Compound, Case, Functional, Remark, Energy of the transition state relative to the gas-phase reactant [eV]
reaction Mo(CH2CHCH2)Cp(CO)2* → Mo(CH2CHCH2)(CO)2* + (Cp)* on Mo(110) precovered with 1.7 CH2CHCH2 per nm², supercell area of 1.75 nm², r2SCAN+rVV10//rev-vdW-DF2, "the same calculation in rev-vdW-DF2 missed its lab check on clean surfaces' barriers; a lower path may have been missed; only an estimate, as no saddle converged; DFT didn't follow the whole path", -2.21
reaction Ru(EtCp)(dmpd)* → Ru(CH3C(CH)CHC(CH2)CH3)(EtCp)* + H* on Ru(0001) precovered with 1.3 (EtCp) per nm², "1.59 nm² cell, dmpd: 2,4-dimethylpentadienyl", rev-vdW-DF2, "this method missed its lab check on clean surfaces' barriers; the barrier may be too high, as the path starts above the reactants' lowest state; any barrier to entering the layer is left out", -0.49